When B on Ga's site next to Ca on Ga's site in wurtzite GaN (P63mc) (charge -1, Cs symmetry) is calculated with PBEsol at r2SCAN's lattice (remark: the structure may be metastable in r2SCAN), the d_min(B–N) at the defect is 1.470 Å.